Calculated properties

compound	space group	method	shear elastic modulus [GPa]	E [GPa]
Cs1 F1 O3 U1	P2₁/m, monoclinic	r2SCAN meta-GGA	12	32
Sc3Si	Pm-3m	r2SCAN meta-GGA	51	124
Eu1 In1 N1	Cmcm, orthorhombic	r2SCAN meta-GGA	50	124
Ce1 O6 Ti2	C2/c, monoclinic	r2SCAN meta-GGA	60	158
Mg1 S3 Zn2	Fdd2, orthorhombic	r2SCAN+rVV10	29	76
Sc4 Sn1 Te4	C2/m, monoclinic	r2SCAN meta-GGA	30	74
Al2 C3 Hf5	R3̄m, rhombohedral	r2SCAN meta-GGA	124	293
B8 O1	Cm, monoclinic	r2SCAN+rVV10	200	460